DFT (r2SCAN) predicts that LaPd2O4 (I41/a) has a magnitude of the O quadrupole coupling constant of 5.45 MHz and a highest zero-field quadrupole resonance frequency of the O nuclei of 1.50 MHz.
r²SCAN+rVV10 predicts that MgCl2·2H2O (C2/m) has a magnitude of the O quadrupole coupling constant of 9.59 MHz, a highest zero-field quadrupole resonance frequency of the O nuclei of 2.68 MHz, a hydrogen electric field gradient (Vzz) of 3.78 ×10²¹ V/m², an asymmetry parameter η of the H EFG tensor of 0.14, a magnitude of the H quadrupole coupling constant of 0.261 MHz and a highest zero-field quadrupole resonance frequency of the H nuclei of 0.205 MHz.
r²SCAN+U+rVV10 predicts that AgFe2Br6Cl2 (P-1) has a magnitude of the Cl quadrupole coupling constant of 20.1 MHz and a highest zero-field quadrupole resonance frequency of the Cl nuclei of 10.1 MHz.
DFT (r2SCAN) gives TiCu2Ga3 (Cmmm) a magnitude of the Cu quadrupole coupling constant of 9.21 MHz and a highest zero-field quadrupole resonance frequency of the Cu nuclei of 4.61 MHz.
r²SCAN+rVV10 gives CsK2Cu3As2 (R-3m) a magnitude of the K quadrupole coupling constant of 1.82 MHz, a highest zero-field quadrupole resonance frequency of the K nuclei of 0.910 MHz, a copper electric field gradient (Vzz) of -8.76 ×10²¹ V/m², an asymmetry parameter η of the Cu EFG tensor of 0.04, a magnitude of the Cu quadrupole coupling constant of 46.6 MHz and a highest zero-field quadrupole resonance frequency of the Cu nuclei of 23.3 MHz.
DFT (r2SCAN) gives TiNbPdAl (P4mm) a magnitude of the Nb quadrupole coupling constant of 12.5 MHz, a highest zero-field quadrupole resonance frequency of the Nb nuclei of 2.07 MHz, a palladium electric field gradient (Vzz) of 2.99 ×10²¹ V/m², an asymmetry parameter η of the Pd EFG tensor of 0.50, a magnitude of the Pd quadrupole coupling constant of 47.8 MHz and a highest zero-field quadrupole resonance frequency of the Pd nuclei of 13.7 MHz.
DFT (r2SCAN) gives ZrTi4N2 (R-3m) a magnitude of the N quadrupole coupling constant of 0.048 MHz and a highest zero-field quadrupole resonance frequency of the N nuclei of 0.036 MHz.
DFT (r2SCAN) gives Ba2InO3Br (P4/nmm) a magnitude of the Br quadrupole coupling constant of 31.5 MHz and a highest zero-field quadrupole resonance frequency of the Br nuclei of 15.7 MHz.
DFT (r2SCAN) gives SrScPt2 (R-3m) a magnitude of the Sc quadrupole coupling constant of 35.3 MHz and a highest zero-field quadrupole resonance frequency of the Sc nuclei of 7.57 MHz.
DFT (r2SCAN) gives HfPdSi (P-62m) a magnitude of the Pd quadrupole coupling constant of 43.8 MHz and a highest zero-field quadrupole resonance frequency of the Pd nuclei of 11.6 MHz.
DFT (r2SCAN) predicts that ScRu2RhC (P4/mmm) has a magnitude of the Ru quadrupole coupling constant of 66.2 MHz, a highest zero-field quadrupole resonance frequency of the Ru nuclei of 19.1 MHz, a rhodium electric field gradient (Vzz) of -0.25 ×10²¹ V/m², an asymmetry parameter η of the Rh EFG tensor of 0.00, a carbon electric field gradient (Vzz) of 0.65 ×10²¹ V/m² and an asymmetry parameter η of the C EFG tensor of 0.00.
DFT (r2SCAN) gives LaPdPt (Cmcm) a magnitude of the Pd quadrupole coupling constant of 249 MHz and a highest zero-field quadrupole resonance frequency of the Pd nuclei of 67.9 MHz.
r²SCAN+rVV10 gives BaTa2Se6 (P-31m) a magnitude of the Ta quadrupole coupling constant of 943 MHz, a highest zero-field quadrupole resonance frequency of the Ta nuclei of 202 MHz, a selenium electric field gradient (Vzz) of -2.42 ×10²¹ V/m² and an asymmetry parameter η of the Se EFG tensor of 0.26.
DFT (r2SCAN) gives Ca2MnP2 (Ibam) a magnitude of the Mn quadrupole coupling constant of 14.9 MHz, a highest zero-field quadrupole resonance frequency of the Mn nuclei of 4.13 MHz, a phosphorus electric field gradient (Vzz) of -0.94 ×10²¹ V/m² and an asymmetry parameter η of the P EFG tensor of 0.01.
DFT (r2SCAN) gives Ni2RuRh2 (P-3m1) a magnitude of the Ru quadrupole coupling constant of 17.9 MHz, a highest zero-field quadrupole resonance frequency of the Ru nuclei of 5.36 MHz, a rhodium electric field gradient (Vzz) of 0.68 ×10²¹ V/m² and an asymmetry parameter η of the Rh EFG tensor of 0.00.
DFT (r2SCAN) gives Nb3VMo (C2/m) a magnitude of the Mo quadrupole coupling constant of 0.500 MHz and a highest zero-field quadrupole resonance frequency of the Mo nuclei of 0.139 MHz.
DFT (r2SCAN) gives MgPtGa2 (Cmcm) a magnitude of the Ga quadrupole coupling constant of 15.6 MHz and a highest zero-field quadrupole resonance frequency of the Ga nuclei of 7.90 MHz.
r²SCAN+rVV10 gives C17H15ClCuN2O2 (P-1) a magnitude of the Cl quadrupole coupling constant of 9.88 MHz and a highest zero-field quadrupole resonance frequency of the Cl nuclei of 4.96 MHz.
DFT (r2SCAN) predicts that Mg2InTaO6 (R3) has a magnitude of the Ta quadrupole coupling constant of 674 MHz and a highest zero-field quadrupole resonance frequency of the Ta nuclei of 144 MHz.
DFT (r2SCAN) gives Mg4In4Sn5 (I4/m) a magnitude of the In quadrupole coupling constant of 33.0 MHz and a highest zero-field quadrupole resonance frequency of the In nuclei of 5.50 MHz.
DFT (r2SCAN) gives Ca3Al2Ge2 (Immm) a magnitude of the Ge quadrupole coupling constant of 5.43 MHz and a highest zero-field quadrupole resonance frequency of the Ge nuclei of 0.902 MHz.
DFT (r2SCAN) gives NaNbSe2 (P63/mmc) a magnitude of the Nb quadrupole coupling constant of 30.9 MHz, a highest zero-field quadrupole resonance frequency of the Nb nuclei of 5.15 MHz, a selenium electric field gradient (Vzz) of -2.83 ×10²¹ V/m² and an asymmetry parameter η of the Se EFG tensor of 0.00.
DFT (r2SCAN) gives CrMn2B4 (Immm) a magnitude of the Mn quadrupole coupling constant of 5.20 MHz and a highest zero-field quadrupole resonance frequency of the Mn nuclei of 1.52 MHz.